Calculated properties

compound  space group  case  method  remark  result
elementary step CH₂C(O)CHCCH* → CH₂CCHCCH* + O* over Al/Ir-terminated IrAl(110) with 11.7 Al adatoms per nm²  -  1.02 nm² surface supercell  r2SCAN+rVV10//rev-vdW-DF2  the same calculation in rev-vdW-DF2 missed its lab check on clean surfaces' barriers; the surface itself rearranges; an adsorbed state may be short-lived  reverse reaction barrier with respect to separately adsorbed products 2.22 eV
layered hexagonal (held flat) Al0.75Sc0.25N with Zr on 6.25% of the cation sites and compensating vacancies on 2.08% of the cation sites  -  clamped to the wurtzite phase's (0001) plane at -2% biaxial strain, one quasi-random Al32Sc12Zr3N48 cell  LDA  not checked against measurements  relative energy with respect to the wurtzite film 275.9 meV per formula unit
the reaction HCOOH* → HCO* + OH* on Rh(111) precovered with 1.9 (Cp) per nm²  -  1.57 nm² cell  r2SCAN+rVV10//rev-vdW-DF2  the same calculation in rev-vdW-DF2 missed its lab check on clean surfaces' barriers; the slab's lower magnetic state isn't used; the clean surface's cell may differ in width  TS energy shift, covered minus clean surface, gas-referenced -0.15 eV
IGZO  P2/m  W–Zn defect pair (W_In–Zn_Ga), cation-ordered structure, In site coordinated by 6 O, average distance 2.19 Å, total magnetic moment 1 μB for q = +1 and 2 μB for q = 0, metastable configuration for q = +1  HSE  from an extrapolated curve; such barriers missed their lab check, and real ones can be far lower  activation barrier for capture of an electron at charge +1, Marcus model 0.17 eV; classical thermal barrier for hole capture from the 1D configuration-coordinate model, starting charge state 0 1.32 eV; Eb (Marcus), hole capture, q = 0 1.08 eV
the aqueous cleavage of the Zr-O bond of Zr(OH)3-OZr(OH)3 (a cluster model of ZrO2) by F⁻  -  6 further explicit waters, etchant at 1 mol/L, a path on which the metal first binds the new group  ωB97M-V/C-PCM//B3LYP-D4  this method missed its lab check; includes the metal's uptake of water; the metal may hold too few waters; forms with a further bridge, which can be much lower, were left out  reactant-complex free energy at 25 °C, referenced to the free reactants -138.3 kJ/mol; ΔG of TS1 for Zr-F bond formation at 25 °C with respect to the separate reactants -108.2 kJ/mol; relative Gibbs energy ΔG of the intermediate (bond uncleaved, incoming non-water group bound to the metal, 25 °C, separated reactants as zero) -182.0 kJ/mol; ΔG(isolated reactants → transition state 2) for cleavage of the Zr–O bond at 25 °C -128.7 kJ/mol; ΔGPC relative to isolated reactants (T = 25 °C) -171.9 kJ/mol
gas-phase oxidative addition Ru(Me-amd)2(CO) + HI → RuH(Me-amd)2I(CO)  -  Me-amd: N,N'-dimethylacetamidinate  transition-state theory with Eckart tunneling on ωB97M-V//ωB97X-D3(BJ)  this method missed its lab check on rates; in ωB97M-V at 300 °C it's limited by collisions, so only an upper bound; overstated, as the saddle lies below the reactants; may be far slower at low pressure  log₁₀ of the second-order rate constant (cm³ molecule⁻¹ s⁻¹) in the infinite-pressure limit at 100 °C -9.6; log₁₀ of the second-order rate constant (cm³ molecule⁻¹ s⁻¹) in the infinite-pressure limit at 200 °C -9.6; log₁₀ of the second-order rate constant (cm³ molecule⁻¹ s⁻¹) in the infinite-pressure limit at 300 °C -9.7; log₁₀ of the second-order rate constant (cm³ molecule⁻¹ s⁻¹) in the infinite-pressure limit at 400 °C -10.0
β-Si3N4(0001) with 6.0 NH2 and 6.0 NH per nm²  -  band of the Mo-N stretch of N bonded to C and Mo (mixed with the C-N stretch of N bonded to C and Mo; bend of NH bonded to Mo and Si; one mode per cell) at the reacting site after the step N-H* + Mo(NtBu)2(NMe2)2 → N-Mo(NtBu)2(NMe2)* + HNMe2, 1.5 nm² cell  r2SCAN+rVV10  not checked against measurements; the product may have lower forms  IR intensity per cell with the field normal to the surface 31 km/mol
reaction SiH3N(CH3)2* → N(CH3)2* + SiH3* on Si-terminated CoSi2(111) precovered with 3.4 acac per nm²  -  1.49 nm² cell, acac: acetylacetonate  RPBE//rev-vdW-DF2  the layer has a lower arrangement that the search missed; the surface itself rearranges; counts from the reactant's rearranged layer; the top may be too high, as its layer is in a higher form than the reactant's; it binds differently on the clean surface; the clean surface's cell may differ in width; the clean surface's value is doubtful  TS energy shift, covered minus clean surface, gas-referenced 3.14 eV
MoOCl₄* dissociation to MoOCl₃* + Cl* on Al/Mo(110) with 14.3 Al atoms/nm²  -  1.12 nm² surface supercell  r2SCAN+rVV10//rev-vdW-DF2  the same calculation in rev-vdW-DF2 missed its lab check on clean surfaces' barriers; the clean surface's value is doubtful  TS energy shift, covered minus clean surface, gas-referenced 2.17 eV
hydroxylated (-111) surface of monoclinic HfO₂ with 2.3 terminal OH/nm² and 2.3 bridging OH/nm²  -  band of the antisymmetric C-H stretch of CH3 bonded to In (4 modes per cell) at the reacting site after the step O-H* + InMe3 → O-InMe2* + CH4, 1.3 nm² supercell  r2SCAN+rVV10  not checked against measurements; noisy force constants; the product may have lower forms  IR intensity per cell with the field normal to the surface 14 km/mol
amorphous In-Ga-Zn oxide (In:Ga:Zn = 5:1:6)  -  Zn atom (bonded to 4 O; 2.40 Å from the defect) at interstitial H (charge -1; as a hydroxyl; nearest metals Zn at 2.2 Å, Zn at 2.4 Å, In at 2.5 Å, Zn at 2.7 Å and In at 2.7 Å)  HSE06 on r2SCAN geometries  such values missed their lab check; a learned potential made the glass; it may ionize in a larger cell; metals trap two of the electrons, and in HSE06 such forms are almost never as stable as charge +1  ⁶⁷Zn NMR quadrupolar coupling parameter C_Q -9.5 MHz
polar orthorhombic (Pca21) Hf0.5Zr0.5O2 with Ce on 12.5% of the cation sites  -  clamped to the polar phase's (111) plane at -2% biaxial strain, in its own lowest orientation, one quasi-random Hf14Zr14Ce4O64 cell  GGA-PBEsol  not checked against measurements  energy relative to the polar orthorhombic Pca2_1 film -0.3 meV per formula unit